Simulation summary

PBEsol run on Be-doped rutile TiO₂ with 1 Be replacing Ti and 1 O vacancy per 8 formula units, lowest-energy arrangement identified, unstressed, P1, a ≤ b in the ideal rutile setting, single-domain constant-strain response at 0 K (remark: the same calculation in r2SCAN+rVV10 missed its lab check; the cell is polar, so this may be a frozen ferroelectric's response; undoped rutile TiO2 comes out much too soft) finished: mean zero-frequency dielectric permittivity ε(0) = 53.8, a-axis static dielectric constant = 48.7, b-axis static dielectric constant = 52.5, static permittivity parallel to the c axis = 60.1
LDA run on polar orthorhombic (Pca21) Hf0.5Zr0.5O2 with Mg on 3.12% of the cation sites and compensating vacancies on 1.56% of the O sites, (111) film at 0% biaxial strain, one quasi-random Zr16Hf15MgO63 cell (remark: not checked against measurements) finished: mean static dielectric constant at fixed strain = 22.9, film k value (static, out-of-plane, fixed strain) = 23.2, tr(ε_∞)/3 = 5.25, clamped static relative permittivity along a (long axis) = 19.9, clamped static relative permittivity along b = 24.6, static dielectric constant along the polar c axis at fixed strain = 24.0